- amorphous InGaZnO4 with a low mass density of 5.53 g cm⁻³, O atom (bonded to 2 Ga and 1 Zn at 1.87 to 1.93 Å), pristine structure from quench run 2: r2SCAN with semicore states (remark: such values missed their lab check; a learned potential made the glass) ¹⁷O quadrupolar coupling constant C_Q 4.61 MHz
- amorphous mixed oxide of indium, gallium and zinc in the atomic proportions 2:1:1, O atom (bonded to 3 In; 3.82 Å from the defect) at interstitial H (charge -1; as H on metal; nearest metals Ga at 1.6 Å, Zn at 2.4 Å, In at 2.7 Å, In at 3.3 Å and In at 3.3 Å): HSE06 on r2SCAN geometries (remark: such values missed their lab check; a learned potential made the glass; usually not the lowest form at this charge) ¹⁷O quadrupolar coupling constant C_Q 4.93 MHz
- amorphous mixed oxide of indium, gallium and zinc in the atomic proportions 1:2:1, O atom (bonded to 2 In and 1 Zn at 1.92 to 2.10 Å), pristine structure from quench run 4: r2SCAN with semicore states (remark: such values missed their lab check; a learned potential made the glass) ¹⁷O quadrupolar coupling constant C_Q 5.57 MHz
- amorphous InZnO_x (In/Zn = 2/1), O atom (bonded to 3 In and 1 Zn; 3.86 Å from the defect) at an O vacancy holding one H (charge -1; as H on metal; the missing O was bonded to 3 In and 1 Zn; nearest metals Zn at 1.8 Å, In at 1.8 Å, In at 2.2 Å, Zn at 2.9 Å and In at 3.2 Å): r²SCAN (remark: such values missed their lab check; a learned potential made the glass; it may ionize in a larger cell; metals trap two of the electrons, and in HSE06 such forms are almost never as stable as charge +1) ¹⁷O quadrupolar coupling constant C_Q -1.16 MHz, quadrupole asymmetry parameter η 0.44
- amorphous InZnO_x (In/Zn = 1/3), O atom (bonded to 1 In and 3 Zn; 3.39 Å from the defect) at interstitial H (charge -1; as a hydroxyl; nearest metals In at 2.4 Å, Zn at 2.5 Å, Zn at 2.6 Å, Zn at 2.8 Å and Zn at 2.9 Å): LAK on r2SCAN geometries (remark: such values missed their lab check; a learned potential made the glass; it may ionize in a larger cell; metals trap two of the electrons, and in HSE06 such forms are almost never as stable as charge +1; includes a lasting rearrangement of the glass; the sign means little, as η is near 1) ¹⁷O quadrupolar coupling constant C_Q -1.97 MHz
- amorphous In-Ga-Zn oxide (In:Ga:Zn = 1:1:2), O atom (bonded to 2 In and 2 Zn at 1.97 to 2.18 Å), defect-free, quenched sample 1: LAK on r2SCAN geometries (remark: such values missed their lab check; a learned potential made the glass) ¹⁷O quadrupolar coupling constant C_Q -1.13 MHz
- amorphous mixed oxide of indium, gallium and zinc in the atomic proportions 4:2:3, O atom (bonded to 2 In, 1 Ga and 1 Zn; 3.98 Å from the defect) at an O vacancy holding one H (charge +1; as H on metal; the missing O was bonded to 2 In and 1 Ga; nearest metals Ga at 1.6 Å, In at 2.1 Å, In at 2.9 Å, In at 3.1 Å and Ga at 3.2 Å): HSE06 on r2SCAN geometries (remark: such values missed their lab check; a learned potential made the glass) ¹⁷O quadrupolar coupling constant C_Q 2.05 MHz
- amorphous InZnO_x (In/Zn = 5/1), O atom (bonded to 3 In and 1 Zn; 2.64 Å from the defect) at an O vacancy holding one H (charge +1; as H on metal; the missing O was bonded to 4 In and 1 Zn; nearest metals Zn at 1.9 Å, In at 2.4 Å, In at 2.6 Å, In at 2.8 Å and In at 2.8 Å): HSE06 on r2SCAN geometries (remark: such values missed their lab check; a learned potential made the glass) ¹⁷O quadrupolar coupling constant C_Q -1.95 MHz
- amorphous mixed oxide of indium, gallium and zinc in the atomic proportions 5:1:3, O atom (bonded to 2 In and 2 Zn; 3.77 Å from the defect) at interstitial H (charge -1; as H on metal; nearest metals Zn at 1.7 Å, In at 2.0 Å, In at 3.0 Å, Zn at 3.1 Å and In at 3.5 Å): r²SCAN (remark: such values missed their lab check; a learned potential made the glass; usually not the lowest form at this charge) ¹⁷O quadrupolar coupling constant C_Q 1.98 MHz, quadrupole asymmetry parameter η 0.29
- amorphous mixed oxide of indium, gallium and zinc in the atomic proportions 2:1:2, O atom (bonded to 2 In and 1 Zn; 3.00 Å from the defect) at an O vacancy (charge +2; the missing O was bonded to 1 In, 1 Ga and 1 Zn; nearest metals Zn at 2.3 Å, Ga at 2.7 Å, In at 3.0 Å, In at 3.1 Å and Ga at 3.4 Å): r²SCAN (remark: such values missed their lab check; a learned potential made the glass) ¹⁷O quadrupolar coupling constant C_Q 5.61 MHz, quadrupole asymmetry parameter η 0.83
- amorphous Ga2O3, O atom (bonded to 3 Ga; 2.69 Å from the defect) at an O vacancy holding one H (charge -1; as H on metal; the missing O was bonded to 3 Ga; nearest metals Ga at 1.3 Å, Ga at 1.8 Å, Ga at 2.5 Å, Ga at 3.0 Å and Ga at 3.1 Å): LAK on r2SCAN geometries (remark: such values missed their lab check; a learned potential made the glass; metals trap two of the electrons, and in HSE06 such forms are almost never as stable as charge +1) ¹⁷O quadrupolar coupling constant C_Q 5.49 MHz
- amorphous mixed oxide of indium, gallium and zinc in the atomic proportions 2:2:1, O atom (bonded to 1 In, 1 Ga and 1 Zn at 1.83 to 2.13 Å) (the higher in coupling of 2 such), pristine structure from quench run 1: r²SCAN (remark: such values missed their lab check; a learned potential made the glass) ¹⁷O quadrupolar coupling constant C_Q 5.37 MHz, quadrupole asymmetry parameter η 0.17
- amorphous In-Ga oxide (In:Ga = 2:1), O atom (bonded to 3 In and 1 Ga; 3.92 Å from the defect) at an O vacancy (charge +2; the missing O was bonded to 3 In and 1 Ga; nearest metals In at 2.1 Å, Ga at 2.1 Å, In at 2.4 Å, In at 2.7 Å and Ga at 3.1 Å): HSE06 on r2SCAN geometries (remark: such values missed their lab check; a learned potential made the glass) ¹⁷O quadrupolar coupling constant C_Q -1.35 MHz
- amorphous mixed oxide of indium, gallium and zinc in the atomic proportions 4:1:1, O atom (of a hydroxyl; neighbours In at 2.19 Å (which has 6 O), In at 2.20 Å (6 O); H at 0.983 Å; 0.98 Å from the defect) at interstitial H (charge +1; as a hydroxyl; nearest metals In at 2.4 Å, In at 2.8 Å, In at 2.8 Å, In at 2.9 Å and Ga at 3.0 Å): LAK on r2SCAN geometries (remark: such values missed their lab check; a learned potential made the glass; the sign means little, as η is near 1) ¹⁷O quadrupolar coupling constant C_Q -4.79 MHz, quadrupole asymmetry parameter η 0.91
- amorphous mixed oxide of indium, gallium and zinc in the atomic proportions 3:2:1, O atom (bonded to 3 In and 1 Ga; 2.97 Å from the defect) at interstitial H (charge -1; as a hydroxyl; nearest metals Zn at 2.5 Å, Ga at 2.5 Å, In at 2.7 Å, In at 2.8 Å and Ga at 3.0 Å): LAK on r2SCAN geometries (remark: such values missed their lab check; a learned potential made the glass; metals trap two of the electrons, and in HSE06 such forms are almost never as stable as charge +1; the sign means little, as η is near 1) ¹⁷O quadrupolar coupling constant C_Q -1.96 MHz
- amorphous mixed oxide of indium, gallium and zinc in the atomic proportions 3:1:2, O atom (bonded to 2 In and 2 Zn; 3.42 Å from the defect) at an O vacancy holding two H (charge +2; as one H on metal and a hydroxyl; the missing O was bonded to 1 In, 1 Ga and 2 Zn; nearest metals Zn at 1.7 Å, Ga at 2.0 Å, Zn at 2.1 Å, In at 3.0 Å and Ga at 3.4 Å): LAK on r2SCAN geometries (remark: such values missed their lab check; a learned potential made the glass; includes a lasting rearrangement of the glass) ¹⁷O quadrupolar coupling constant C_Q -1.69 MHz
- amorphous In-Ga-Zn oxide (In:Ga:Zn = 1:1:4), O atom (bonded to 1 Ga and 2 Zn; 3.83 Å from the defect) at an O vacancy holding one H (charge +1; as H on metal; the missing O was bonded to 4 Zn; nearest metals Zn at 2.0 Å, Zn at 2.0 Å, Zn at 2.0 Å, Zn at 3.0 Å and Zn at 3.4 Å): LAK on r2SCAN geometries (remark: such values missed their lab check; a learned potential made the glass) ¹⁷O quadrupolar coupling constant C_Q 4.81 MHz
- amorphous mixed oxide of indium, gallium and zinc in the atomic proportions 1:3:6, O atom (bonded to 1 Ga and 3 Zn at 1.90 to 2.02 Å), pristine structure from quench run 4: r2SCAN with semicore states (remark: such values missed their lab check; a learned potential made the glass) ¹⁷O quadrupolar coupling constant C_Q -2.49 MHz
- amorphous mixed oxide of indium, gallium and zinc in the atomic proportions 1:3:2, O atom (bonded to 2 Ga and 1 Zn; to 1 In, 2 Ga and 1 Zn without the defect; 2.36 Å from the defect) at an O vacancy holding two H (charge 0; as two H on metals; the missing O was bonded to 2 In, 1 Ga and 1 Zn; nearest metals In at 1.6 Å, Ga at 1.8 Å, Zn at 2.7 Å, In at 3.3 Å and Ga at 3.8 Å): LAK on r2SCAN geometries (remark: such values missed their lab check; a learned potential made the glass; the structure isn't a minimum in HSE06; includes a lasting rearrangement of the glass) ¹⁷O quadrupolar coupling constant C_Q 4.29 MHz
- amorphous GaZnO_x (Ga/Zn = 1/5), O atom (bonded to 1 Ga and 3 Zn at 1.81 to 2.06 Å), pristine structure from quench run 1: r²SCAN (remark: such values missed their lab check; a learned potential made the glass) ¹⁷O quadrupolar coupling constant C_Q 3.88 MHz, quadrupole asymmetry parameter η 0.70
- amorphous mixed oxide of indium, gallium and zinc in the atomic proportions 1:4:1, O atom (bonded to 3 Ga; 3.89 Å from the defect) at interstitial H (charge -1; as a hydroxyl; nearest metals Ga at 2.4 Å, Ga at 2.5 Å, Ga at 2.9 Å, In at 3.1 Å and Ga at 3.3 Å): r²SCAN (remark: such values missed their lab check; a learned potential made the glass; metals trap two of the electrons, and in HSE06 such forms are almost never as stable as charge +1) ¹⁷O quadrupolar coupling constant C_Q 5.81 MHz, quadrupole asymmetry parameter η 0.80
- amorphous InZnO_x (In/Zn = 1/1), O atom (bonded to 3 In and 1 Zn; 2.62 Å from the defect) at interstitial H (charge -1; as H on metal; nearest metals Zn at 1.6 Å, Zn at 1.8 Å, In at 2.6 Å, In at 2.8 Å and Zn at 3.2 Å): LAK on r2SCAN geometries (remark: such values missed their lab check; a learned potential made the glass; usually not the lowest form at this charge; includes a lasting rearrangement of the glass) ¹⁷O quadrupolar coupling constant C_Q -1.80 MHz
- amorphous In-Ga oxide (In:Ga = 1:1), O atom (bonded to 3 In and 1 Ga; 2.94 Å from the defect) at interstitial H (charge -1; as a hydroxyl; nearest metals Ga at 2.4 Å, Ga at 2.5 Å, In at 2.7 Å, In at 2.7 Å and Ga at 2.7 Å): r²SCAN (remark: such values missed their lab check; a learned potential made the glass; metals trap two of the electrons, and in HSE06 such forms are almost never as stable as charge +1; includes a lasting rearrangement of the glass) ¹⁷O quadrupolar coupling constant C_Q -3.25 MHz, quadrupole asymmetry parameter η 0.24
- amorphous In-Ga-Zn oxide (In:Ga:Zn = 3:1:1), O atom (bonded to 2 In and 1 Ga; 2.83 Å from the defect) at an O vacancy holding one H (charge +1; as H on metal; the missing O was bonded to 3 In and 1 Ga; nearest metals Ga at 2.0 Å, In at 2.3 Å, In at 2.4 Å, In at 2.5 Å and In at 2.9 Å): LAK on r2SCAN geometries (remark: such values missed their lab check; a learned potential made the glass) ¹⁷O quadrupolar coupling constant C_Q 2.72 MHz
- amorphous In-Zn oxide (In:Zn = 1:2), O atom (bonded to 1 In and 3 Zn; 3.79 Å from the defect) at an O vacancy (charge +2; the missing O was bonded to 1 In and 3 Zn; nearest metals In at 2.3 Å, Zn at 2.4 Å, Zn at 2.5 Å, Zn at 2.7 Å and Zn at 3.3 Å): r²SCAN (remark: such values missed their lab check; a learned potential made the glass) ¹⁷O quadrupolar coupling constant C_Q 2.26 MHz, quadrupole asymmetry parameter η 0.58
- amorphous mixed oxide of indium, gallium and zinc in the atomic proportions 2:1:3, O atom (bonded to 1 In and 2 Zn; 2.87 Å from the defect) at an O vacancy holding two H (charge +2; as one H on metal and a hydroxyl; the missing O was bonded to 1 In and 2 Zn; nearest metals Zn at 1.9 Å, In at 2.2 Å, Zn at 2.4 Å, In at 3.1 Å and Zn at 3.6 Å): LAK on r2SCAN geometries (remark: such values missed their lab check; a learned potential made the glass; the sign means little, as η is near 1) ¹⁷O quadrupolar coupling constant C_Q 2.07 MHz
- amorphous mixed oxide of indium, gallium and zinc in the atomic proportions 2:3:1, O atom (bonded to 2 Ga and 1 Zn; to 2 Ga and 2 Zn without the defect; 3.21 Å from the defect) at an O vacancy (charge +2; the missing O was bonded to 1 In, 2 Ga and 1 Zn; nearest metals Ga at 1.9 Å, Ga at 2.2 Å, Zn at 2.3 Å, In at 2.7 Å and Ga at 3.0 Å): r²SCAN (remark: such values missed their lab check; a learned potential made the glass) ¹⁷O quadrupolar coupling constant C_Q 6.10 MHz, quadrupole asymmetry parameter η 0.27
- amorphous GaZnO_x (Ga/Zn = 2/1), O atom (bonded to 2 Ga and 1 Zn; 3.17 Å from the defect) at an O vacancy holding one H (charge +1; as H on metal; the missing O was bonded to 3 Ga; nearest metals Ga at 1.9 Å, Ga at 2.4 Å, Ga at 2.6 Å, Ga at 3.0 Å and Zn at 3.3 Å): r²SCAN (remark: such values missed their lab check; a learned potential made the glass; includes a lasting rearrangement of the glass) ¹⁷O quadrupolar coupling constant C_Q 4.27 MHz, quadrupole asymmetry parameter η 0.68
- amorphous In2O3, O atom (bonded to 4 In at 2.08 to 2.36 Å), defect-free, quenched sample 2: r2SCAN with semicore states (remark: such values missed their lab check; a learned potential made the glass) ¹⁷O quadrupolar coupling constant C_Q 2.49 MHz
- amorphous mixed oxide of indium, gallium and zinc in the atomic proportions 10:1:1, O atom (bonded to 3 In and 1 Zn; 2.70 Å from the defect) at interstitial H (charge -1; as a hydroxyl; nearest metals In at 2.6 Å, Zn at 2.6 Å, In at 2.7 Å, In at 2.8 Å and Zn at 2.9 Å): LAK on r2SCAN geometries (remark: such values missed their lab check; a learned potential made the glass; it may ionize in a larger cell; metals trap two of the electrons, and in HSE06 such forms are almost never as stable as charge +1) ¹⁷O quadrupolar coupling constant C_Q -1.98 MHz